* Hf4 N7 Zr3 (C2/m, #12), neutral zirconium vacancy (site 1 of 2), 42-atom simulation cell: PBEsol electronic density of states near the Fermi level (within about 0.4 eV) 0.288 states/eV per atom
* Ga1 O4 Sc1 Zn1 (R3m, #160), fluorine atom occupying an oxygen lattice site (next to 3 Sc and 1 Zn), 1 out of 16: r2SCAN substitution energy 0.87 eV